- cubic Li2AgPb (#216): DFT (PBEsol) density of states within about 0.2 eV of the Fermi energy 0.265 states/eV per atom, mean magnitude of the group velocity on the Fermi surface 10.21 10⁵ m/s
- hexagonal Si3P4 (#176): PBE+D3 mean atomic volume 21.6 A^3/atom
- hexagonal LiZnC12 (#191): DFT (PBEsol) (remark: without LO-TO splitting) maximum zone-center phonon frequency (no LO-TO splitting) 1412 cm⁻¹
- CoZnSi2As2 (R3m): DFT (PBE) density of states within about 0.2 eV of the Fermi energy 0.489 states/eV per atom